Computed values

rhombohedral Zr3C2 (space group R-3c)
functional: r2SCAN+SOC
cell volume per atom: 15.5 Å^3/atom

trigonal CaAg2Se2 (space group P-3m1)
functional: PET-OMAD-S+D3(BJ) (machine-learned potential)
cell volume per atom: 21.1 Å^3/atom

Sr3Ca2Bi2O2 (space group P-4m2)
functional: GGA-PBEsol
cell volume per atom: 26.3 Å^3/atom

tetragonal LuY3Ag2 (space group P4/mmm)
functional: GGA-PBEsol
cell volume per atom: 25.2 Å^3/atom